Within MACE-MPA-0 (machine-learned potential), tetragonal Nb$_7$Si (I4/mmm, No. 139) is found to have a cell volume per atom of 17.4 Å³ per atom.
Within LDA, tetragonal Au$_3$Pd (I4/mmm, No. 139) is found to have a density of states N(E) averaged over approximately E$_F$ ± 0.2 eV of 0.321 states/eV per atom and a mean carrier speed at the Fermi energy of 9.354 10⁵ m/s.
tetragonal PbGeTe$_6$ (P4/mmm, No. 123) ((110)-plane biaxial strain: +0.8%) was studied in r²SCAN, where its density of states N(E) averaged over approximately E$_F$ ± 0.2 eV equals 0.385 states/eV per atom and its half-trace of the in-plane stress tensor (compression negative) equals 0.325 GPa.
rhombohedral Ca$_3$NiMnO$_6$ (R-3c, No. 167) was studied in PBEsol+DMFT (remark: not the ground state), where its largest local d moment surviving at long times in the paramagnet equals 2.931 Bohr magnetons and its largest instantaneous d-shell moment m$_{inst}$ equals 3.127 Bohr magnetons.
Within GGA-PBEsol, CoPt2Ni5 (I4/mmm) (+1.5% uniaxial strain along [001]) is found to have a magnetic moment per atom of 0.69 Bohr magnetons per atom.
hexagonal Cs$_3$Cl$_2$Br (P-6m2, No. 187) (+1.6% strain along [0001], no Poisson relaxation) was studied in rSCAN (remark: doubtful), where its harmonic mean of the directional hole effective masses equals 4.108 mₑ.
Within HLE16, cubic PbHfSe$_3$ (Pm-3m, No. 221) is found to have a n$_e$ − n$_o$ of 0.000.
Ba2ZnMoO6 (Fm-3m) was studied in r²SCAN, where its computed band gap E$_g$ equals 2.57 eV.
rhombohedral Al$_3$Se$_2$ (R-3m, No. 166) was studied in r²SCAN, where its bulk modulus equals 60 GPa.
Within r²SCAN, hexagonal Sc$_4$C$_2$SbAs (P-6m2, No. 187) ((11-20)-plane biaxial strain: +0.5%) is found to have a cell volume per atom of 17.4 Å³ per atom.
orthorhombic La$_4$BiTe$_3$ (Cmmm, No. 65) was studied in HSE, where its lowest q = 0 optical phonon frequency ν$_{opt}$ (minus sign if imaginary) equals 47.97 cm-1.
Within HSE, orthorhombic CsNa$_5$As$_2$ (Immm, No. 71) is found to have a heat of formation of -0.44 eV/atom.